Compound & Symmetry & System & Functional & Remark & Result \\
\hline
yttrium(III) oxide (Y$_2$O$_3$) & - & lithium interstitial migration, bixbyite, q=+1 & RPA+ on r2SCAN's orbitals & this method missed its lab check & migration barrier (in all three dimensions) 0.80 eV \\
aluminium oxide (Al$_2$O$_3$) & No. 167 & vanadium interstitial migration, corundum, q=+2, unpaired electrons: 3 & HSE06 & - & migration barrier (along [0 0 1]) 3.35 eV \\
titania (TiO$_2$) & No. 141 & iron interstitial migration, anatase, q=+3, unpaired electrons: 5 & r2SCAN & - & migration barrier (in all three dimensions) 0.77 eV \\
carborundum (SiC) & - & gallium interstitial migration, 3C, q=+3 & HSE06 & this method missed its lab check & migration barrier (in all three dimensions) 2.81 eV \\
stannic oxide (SnO$_2$) & - & copper interstitial migration, rutile, q=+1 & HSE06 & In this method r2SCAN's two structures are level within 0.03 eV, so they probably aren't its own minimum and saddle, and its own barrier may be higher; this method missed its lab check & migration barrier (along [0 0 1]) 0.00 eV \\
zirconium oxide (ZrO$_2$) & - & zinc interstitial migration, monoclinic, q=0 & HSE06 & this method missed its lab check & migration barrier (at least along [0 1 0]) 2.72 eV \\
BN & P63/mmc & F migration by the vacancy mechanism, hexagonal, on N's site, paired with a vacancy of N, charge +3 & HSE06 & r2SCAN's barrier changed by -0.39 eV from the smaller supercell to the larger, so it may not be converged in the cell's size; The guest and the vacancy have formal charges of one sign, so they may repel, and be kept together only by the definition; At the highest saddle the closed shell isn't the lowest electronic state & migration barrier (in all three dimensions) 4.67 eV \\
GaAs & - & F migration by the interstitial mechanism, zinc-blende, charge -1 & HSE06 & not checked against measurements & migration barrier (in all three dimensions) 1.03 eV \\
zinc(II) sulfide (ZnS) & - & molybdenum interstitial migration, zinc-blende, q=+3, unpaired electrons: 3 & RPA+ on HSE06's orbitals & this method missed its lab check & migration barrier (in all three dimensions) 1.50 eV \\
Mg$_2$CdS$_3$ & No. 43 & magnesium vacancy (V$_\text{Mg}$) diffusion, ion charge: 2, path: the easiest & r2SCAN on a learned potential's paths & - & migration barrier 0.81 eV \\
MgS & - & Mg migration by the vacancy mechanism, rock-salt, charge -2 & HSE06 & not checked against measurements & migration barrier (one hop, over the shortest distance, 3.68 Å) 1.15 eV \\
disilicon dinitride oxide (Si$_2$N$_2$O) & No. 36 & boron interstitial migration, orthorhombic, q=-1 & HSE06 & - & migration barrier (within the (0 0 1) plane) 3.40 eV \\
indium(III) phosphide (InP) & - & selenium–vacancy pair moving on the phosphorus sublattice, zinc-blende, q=0 & RPA+ on HSE06's orbitals & The program warned of gap_may_close; this method missed its lab check & migration barrier (in all three dimensions) 2.22 eV \\
ZnSe & - & As migration by the interstitial mechanism, zinc-blende, charge -1 & r2SCAN & In r2SCAN, at the highest saddle, a mostly filled level lies 0.18 eV above the host's conduction edge, so with that method's gap the defect may not hold this charge there; this method missed its lab check & migration barrier (in all three dimensions) 0.76 eV \\
elemental silicon (Si) & No. 227 & vanadium interstitial migration, diamond-cubic, q=+2, unpaired electrons: 3 & HSE06 & - & migration barrier (in all three dimensions) 1.55 eV \\
hafnium dioxide (HfO$_2$) & - & tantalum interstitial migration, monoclinic, q=+2, unpaired electrons: 1 & r2SCAN & this method missed its lab check & migration barrier (along [1 0 1]) 2.70 eV \\